r2SCAN run on Ca2La3Rh2 (C2/m) finished: bulk modulus B = 33 GPa
r2SCAN run on Sc4WRu5 (#123) finished: mean net atomic charge of Sc from Bader analysis = 1.49 e, mean net atomic charge of W from Bader analysis = 0.77 e, mean net atomic charge of Ru from Bader analysis = -1.34 e
r2SCAN run on Y2Ir4InSn3 (P-4m2) finished: volume-specific absorption cross-section σ_abs/V of a small sphere in H₂O (400–700 nm) = 18 μm²/μm³, volume-specific absorption cross-section σ_abs/V of a small sphere in H₂O (700–1350 nm) = 6.5 μm²/μm³
r2SCAN run on La4CoRu (#14) finished: magnetic moment = 0.00 μB per atom
r2SCAN run on ScMg2Rh5P2 (P4/mbm) finished: ε1 at 633 nm = -0.87, absorptive part ε2 of the complex permittivity for 633 nm light = 14
r2SCAN run on YPdSi3 (#107) finished: average volume per atom = 17.2 Å³/atom
r2SCAN+rVV10 run on La8PtAs3Te4 (#166) finished: unscreened plasma frequency = 1.99 eV, Fermi-surface rms average of vF = 3.62 ×10⁵ m/s, ρ0λ product = 49.6 ×10⁻¹⁶ Ω m², minimum plasma frequency = 1.96 eV, largest principal plasma frequency = 2.05 eV, ρλ product along the best axis = 45.4 ×10⁻¹⁶ Ω m²
r2SCAN+rVV10 run on LiTl2CuTe2 (#72) finished: mean net atomic charge of Li from Bader analysis = 0.87 e, mean net atomic charge of Tl from Bader analysis = 0.41 e, mean net atomic charge of Cu from Bader analysis = 0.22 e, mean net atomic charge of Te from Bader analysis = -0.96 e